When an O atom (bonded to 2 Ga and 1 Zn; 3.52 Å from the defect) at an O vacancy (charge 0; the missing O was bonded to 2 Ga and 2 Zn; nearest metals Zn at 1.5 Å, Ga at 1.5 Å, Zn at 2.3 Å, Ga at 2.3 Å and Ga at 3.5 Å) in amorphous indium gallium zinc oxide with an atomic ratio of In:Ga:Zn = 1:3:2 is calculated with DFT-r2SCAN (remark: not checked against measurements; a learned potential made the glass; with the core hole its sign may differ), the initial-state O 1s core-level binding energy shift relative to the O average in the defect-free film is 0.20 eV and the O 1s BE shift (initial state only, same atom, defective minus pristine) is -0.04 eV. We ran DFT-r2SCAN on an O atom (bonded to 2 Ga and 1 Zn; 2.85 Å from the defect) at interstitial H (charge -1; as H on metal; nearest metals Zn at 1.7 Å, Zn at 1.7 Å, Ga at 2.5 Å, Ga at 3.1 Å and Ga at 3.3 Å) in amorphous Ga-Zn-O with Ga:Zn = 2:1 (remark: not checked against measurements; a learned potential made the glass; usually not the lowest form at this charge; includes a lasting rearrangement of the glass; without the cell's charged background, about 0.2 eV higher per unit of positive charge; with the core hole its sign may differ) and found that its initial-state O 1s core-level binding energy shift relative to the O average in the defect-free film is 0.09 eV and its O 1s BE shift (initial state only, same atom, defective minus pristine) is -0.32 eV. We ran DFT-r2SCAN on an O atom (bonded to 3 Ga; 3.04 Å from the defect) at an O vacancy (charge 0; the missing O was bonded to 1 In and 3 Ga; nearest metals Ga at 1.6 Å, Ga at 1.7 Å, Ga at 2.3 Å, In at 2.7 Å and Ga at 3.2 Å) in amorphous In-Ga-O with In:Ga = 1:2 (remark: not checked against measurements; a learned potential made the glass; with the core hole its sign may differ) and found that its initial-state O 1s core-level binding energy shift relative to the O average in the defect-free film is -0.40 eV and its O 1s BE shift (initial state only, same atom, defective minus pristine) is -0.21 eV. We ran DFT-r2SCAN on an O atom (bonded to 1 Ga and 2 Zn; 3.82 Å from the defect) at an O vacancy with one H 4.0 Å away (charge -1; as H on metal; the missing O was bonded to 1 Ga and 2 Zn; the metals nearest to the vacant site are Zn at 1.4 Å, Zn at 1.7 Å, Ga at 2.1 Å, Ga at 3.1 Å and Zn at 3.2 Å) in amorphous Ga-Zn-O with Ga:Zn = 1:2 (remark: not checked against measurements; a learned potential made the glass; metals trap two of the electrons, and in HSE06 such forms are almost never as stable as charge +1; without the cell's charged background, about 0.2 eV higher per unit of positive charge; with the core hole its sign may differ) and found that its initial-state O 1s core-level binding energy shift relative to the O average in the defect-free film is -0.23 eV and its O 1s BE shift (initial state only, same atom, defective minus pristine) is -0.10 eV. We ran DFT-r2SCAN on an O atom (bonded to 3 In and 1 Zn; 2.70 Å from the defect) at an O vacancy holding one H (charge -1; as H on metal; the missing O was bonded to 4 In; nearest metals In at 2.0 Å, In at 2.2 Å, In at 2.3 Å, In at 2.4 Å and Zn at 3.3 Å) in amorphous In-Zn-O with In:Zn = 5:1 (remark: not checked against measurements; a learned potential made the glass; it may ionize in a larger cell; metals trap two of the electrons, and in HSE06 such forms are almost never as stable as charge +1; without the cell's charged background, about 0.2 eV higher per unit of positive charge; with the core hole its sign may differ) and found that its initial-state O 1s core-level binding energy shift relative to the O average in the defect-free film is 0.05 eV and its O 1s BE shift (initial state only, same atom, defective minus pristine) is 0.01 eV. When an O atom (bonded to 3 Zn; 3.95 Å from the defect) at interstitial H (charge +1; as a hydroxyl; nearest metals Zn at 2.6 Å, Zn at 2.6 Å, Zn at 2.7 Å, Zn at 3.1 Å and Ga at 3.4 Å) in amorphous Ga-Zn oxide (Ga:Zn = 1:5) is calculated with DFT-r2SCAN (remark: not checked against measurements; a learned potential made the glass; includes a lasting rearrangement of the glass; without the cell's charged background, about 0.2 eV higher per unit of positive charge; with the core hole its sign may differ), the initial-state O 1s core-level binding energy shift relative to the O average in the defect-free film is -0.52 eV and the O 1s BE shift (initial state only, same atom, defective minus pristine) is -0.01 eV. We ran DFT-r2SCAN on an O atom (bonded to 1 In and 3 Zn; 3.53 Å from the defect) at interstitial H (charge +1; as a hydroxyl; nearest metals Zn at 2.2 Å, Zn at 2.4 Å, Zn at 2.4 Å, Zn at 2.5 Å and Zn at 3.2 Å) in amorphous indium gallium zinc oxide with an atomic ratio of In:Ga:Zn = 2:1:3 (remark: not checked against measurements; a learned potential made the glass; includes a lasting rearrangement of the glass; without the cell's charged background, about 0.2 eV higher per unit of positive charge; with the core hole its sign may differ) and found that its initial-state O 1s core-level binding energy shift relative to the O average in the defect-free film is 0.18 eV and its O 1s BE shift (initial state only, same atom, defective minus pristine) is 0.02 eV. We ran DFT-r2SCAN on an O atom (bonded to 2 In and 2 Ga; 3.58 Å from the defect) at interstitial H (charge +1; as a hydroxyl; nearest metals Ga at 2.3 Å, In at 2.4 Å, Ga at 2.5 Å, In at 2.7 Å and Ga at 2.8 Å) in amorphous In-Ga oxide (In:Ga = 1:5) (remark: not checked against measurements; a learned potential made the glass; without the cell's charged background, about 0.2 eV higher per unit of positive charge; with the core hole its sign may differ) and found that its initial-state O 1s core-level binding energy shift relative to the O average in the defect-free film is 0.01 eV and its O 1s BE shift (initial state only, same atom, defective minus pristine) is 0.09 eV.